MN12-SX predicts that ZnWN₂ (zinc tungsten nitride) (#194) (biaxial ε∥ = -1.5%, (10-10) plane) has a calculated minimum direct band gap of 2.460 eV.

DFT (r2SCAN) gives ordered Ba₀.₂₅Sr₀.₇₅HgIn (#6) a lowest Γ-point phonon frequency excluding acoustic modes (imaginary reported as negative) of 37.79 cm-1.

DFT (r2SCAN) gives CsYTe2 (R3m) a mean atomic volume of 39.9 Å^3/atom.

SCAN+rVV10 predicts that GaLi₂BSe₄ (#82) has a me* of 0.44 mₑ.

MACE-MPA-0 (machine-learned potential) gives scheelite NbLaO₄ ((001)-plane biaxial strain: +1.6%, cell clamped out of plane) an E_strained − E_unstrained of 6.315 meV/atom and a mean in-plane stress σ∥ (positive = tensile) of 4.173 GPa.

hybrid DFT (HSE06) predicts that intermetallic Y₂PdGa (#38) has a mean atomic volume of 23.2 Å^3/atom.

PET-OMAD-S (machine-learned potential) gives PbGe8Si3 (P3m1) (at 4 GPa) a lowest Γ-point phonon frequency excluding acoustic modes (imaginary reported as negative) of 23.97 cm-1.

HISS+SOC predicts that HfWS2Te2 (P3m1) has a calculated energy band gap of 0.00 eV.

DFT-PBEsol predicts that AlCoRhNi (Pmmm) has a mean atomic volume of 11.9 Å^3/atom.

DFT-PBEsol gives Al2PAs (P21/m) (remark: doubtful) a me* of 0.18 mₑ.

vdW-DF3-opt1 gives ordered Sn₀.₆Ge₀.₄S₂ (#164) (biaxial ε∥ = -2.4%, (0001) plane) a mean atomic volume of 20.8 Å^3/atom.

DD-PBE0 gives AlGaSe₅ (aluminum gallium selenide) (#82) a calculated energy band gap of 2.29 eV.